DFT results

[r²SCAN+rVV10] TiO2:Al (rutile, 2 Al_Ti + 1 V_O in 8 f.u.), lowest arrangement found, (101) film strained 50% of the way to the lattice of MoO2, space group P1 (remark: not checked against measurements): oxygen character of the valence-band-edge states = 0.97, titanium character of the conduction-band-edge states = 0.89, oxygen character of the conduction-band-edge states = 0.09
[r²SCAN+rVV10] Sr4Ti3O10 (Ruddlesden-Popper), (001) film at +1% biaxial strain, space group Fmm2 (remark: not checked against measurements): oxygen character of the valence-band-edge states = 0.98, titanium character of the conduction-band-edge states = 0.94
[r²SCAN+rVV10] perovskite phase of SrZrO3, (110) film at -2% biaxial strain, space group Pnma (remark: not checked against measurements): oxygen character of the valence-band-edge states = 0.94, zirconium character of the conduction-band-edge states = 0.86, strontium character of the conduction-band-edge states = 0.09, oxygen character of the conduction-band-edge states = 0.05
[r²SCAN+rVV10] anatase SnO2, stress-free, space group I41/amd (remark: not checked against measurements): oxygen character of the valence-band-edge states = 0.96, tin character of the conduction-band-edge states = 0.57, oxygen character of the conduction-band-edge states = 0.43
[r²SCAN+rVV10] Ca3Hf2O7 (Ruddlesden-Popper), (001) film at 0% biaxial strain, space group Cmc21 (remark: not checked against measurements): oxygen character of the valence-band-edge states = 0.94, hafnium character of the conduction-band-edge states = 0.75, calcium character of the conduction-band-edge states = 0.18, oxygen character of the conduction-band-edge states = 0.07
[r²SCAN+rVV10] TiO2:Ga (rutile, 2 Ga_Ti + 1 V_O in 8 f.u.), lowest arrangement found, (001) film at +2% biaxial strain, space group P1 (remark: not checked against measurements): oxygen character of the valence-band-edge states = 0.97, titanium character of the conduction-band-edge states = 0.88, oxygen character of the conduction-band-edge states = 0.07, gallium character of the conduction-band-edge states = 0.06
[r²SCAN+rVV10] periodic (001) heterostructure of rutile-structured TiO2 and ZrO2, 1 and 3 cation planes in turn, stress-free, space group Cmmm (remark: not checked against measurements): oxygen character of the valence-band-edge states = 1, titanium character of the conduction-band-edge states = 0.75, zirconium character of the conduction-band-edge states = 0.19, oxygen character of the conduction-band-edge states = 0.06
[r²SCAN+rVV10] (Be + F)-doped rutile TiO2 (16-f.u. cell, 1 Ti replaced with Be, 2 O replaced with F), lowest arrangement found, stress-free, space group P1 (remark: not checked against measurements; the rutile cell is partly reconstructed; the rutile cell can't hold a distortion that may lower it): oxygen character of the valence-band-edge states = 0.96, titanium character of the conduction-band-edge states = 0.95, oxygen character of the conduction-band-edge states = 0.05
[r²SCAN+rVV10] perovskite SrTiO3 with 4 Ca for Sr in 8 formula units, one quasi-random cell, (001) film clamped to the lattice of SrRuO3, space group Pm (remark: not checked against measurements; for one orientation of the dopants): oxygen character of the valence-band-edge states = 0.98, titanium character of the conduction-band-edge states = 0.92
[r²SCAN+rVV10] (001)-oriented anatase TiO2/SnO2 superlattice, 1 and 1 cation planes in turn, stress-free, space group I-4m2 (remark: not checked against measurements): oxygen character of the valence-band-edge states = 0.98, titanium character of the conduction-band-edge states = 0.98
[r²SCAN+rVV10] rutile TiO2 with 2 Al for Ti and 1 O vacancy in 8 formula units, one quasi-random cell, stress-free, space group Cm (remark: not checked against measurements): oxygen character of the valence-band-edge states = 0.98, titanium character of the conduction-band-edge states = 0.96
[r²SCAN+rVV10] perovskite BaZrO3, (001) film at +1% biaxial strain, space group Fmmm (remark: not checked against measurements; its symmetry isn't settled): oxygen character of the valence-band-edge states = 0.99, zirconium character of the conduction-band-edge states = 0.89, barium character of the conduction-band-edge states = 0.07
[r²SCAN+rVV10] perovskite SrTiO3 with 1 Mg substituting for Ti and 1 O vacancy per 8 formula units, lowest arrangement found, stress-free, space group P1 (remark: not checked against measurements; its symmetry isn't settled): oxygen character of the valence-band-edge states = 0.97, titanium character of the conduction-band-edge states = 0.96
[r²SCAN+rVV10] Ruddlesden-Popper Sr2TiO4, (001) film at +2% biaxial strain, space group I4/mmm (remark: not checked against measurements): oxygen character of the valence-band-edge states = 0.98, titanium character of the conduction-band-edge states = 0.95
[r²SCAN+rVV10] anatase TiO2 with 2 In for Ti and 1 Mo for Ti in 8 formula units, lowest arrangement found, stress-free, space group P1 (remark: not checked against measurements): oxygen character of the valence-band-edge states = 0.97, titanium character of the conduction-band-edge states = 0.96
[r²SCAN+rVV10] anatase TiO2 co-doped with 1 La and 1 P on Ti sites per 8 formula units, lowest arrangement found, stress-free, space group P1 (remark: not checked against measurements; the anatase cell is probably only metastable; the anatase cell is partly reconstructed): oxygen character of the valence-band-edge states = 0.95, titanium character of the conduction-band-edge states = 0.96
[r²SCAN+rVV10] perovskite phase of SrTiO3, (110) film at -3% biaxial strain, space group Imm2 (remark: not checked against measurements): oxygen character of the valence-band-edge states = 0.97, titanium character of the conduction-band-edge states = 0.92
[r²SCAN+rVV10] anatase TiO2 with 4 Hf for Ti in 8 formula units, one quasi-random cell, stress-free, space group P21 (remark: not checked against measurements): oxygen character of the valence-band-edge states = 0.97, titanium character of the conduction-band-edge states = 0.94
[r²SCAN+rVV10] perovskite phase of NaTaO3, (001) film at -1% biaxial strain, space group Pnma (remark: not checked against measurements): oxygen character of the valence-band-edge states = 0.98, tantalum character of the conduction-band-edge states = 0.95, oxygen character of the conduction-band-edge states = 0.05
[r²SCAN+rVV10] perovskite phase of CaHfO3, (001) film at +1% biaxial strain, space group P21/m (remark: not checked against measurements): oxygen character of the valence-band-edge states = 0.95, hafnium character of the valence-band-edge states = 0.05, hafnium character of the conduction-band-edge states = 0.84, calcium character of the conduction-band-edge states = 0.09, oxygen character of the conduction-band-edge states = 0.08
[r²SCAN+rVV10] perovskite phase of BaSnO3, (001) film at -3% biaxial strain, space group I4/mcm (remark: not checked against measurements): oxygen character of the valence-band-edge states = 0.98, tin character of the conduction-band-edge states = 0.64, oxygen character of the conduction-band-edge states = 0.36
[r²SCAN+rVV10] perovskite SrTiO3 with 2 Sc for Ti and 1 O vacancy in 4 formula units, lowest arrangement found, stress-free, space group Cm (remark: not checked against measurements): oxygen character of the valence-band-edge states = 0.97, titanium character of the conduction-band-edge states = 0.74, scandium character of the conduction-band-edge states = 0.17, oxygen character of the conduction-band-edge states = 0.05, strontium character of the conduction-band-edge states = 0.05
[r²SCAN+rVV10] TiO2 in the rutile structure with Al on 1 of the Ti sites and H on 1 of the interstitial sites in 8 formula units, lowest arrangement found, (101) film clamped to the lattice of RuO2, space group P1 (remark: not checked against measurements; for one orientation of the dopants): oxygen character of the valence-band-edge states = 0.96, titanium character of the conduction-band-edge states = 0.95, oxygen character of the conduction-band-edge states = 0.05
[r²SCAN+rVV10] perovskite KNbO3, stress-free, space group R3m (remark: not checked against measurements; one mode may be slightly unstable): oxygen character of the valence-band-edge states = 1, niobium character of the conduction-band-edge states = 0.84, oxygen character of the conduction-band-edge states = 0.15